TASK predicts that C on O's site with added H near the interface of amorphous SiO2 on β-Ga2O3(-201) (3.2 Å into the β-Ga2O3 from interface 1) (remark: one site in one model; a metastable level in HSE06; the same calculation in HSE06 missed its lab check) has a transition level above valence band of β-Ga2O3 (+2/+1) of 1.21 eV and a transition level above valence band of β-Ga2O3 (+1/0) of 1.84 eV. HSE06 predicts that C on O's site with added H near the interface of amorphous Al2O3 on β-Ga2O3(-201) (0.8 Å into β-Ga2O3 from interface 1) (remark: one site in one model; a metastable level; this method missed its lab check) has a transition level above valence band of β-Ga2O3 (0/-1) of 2.25 eV.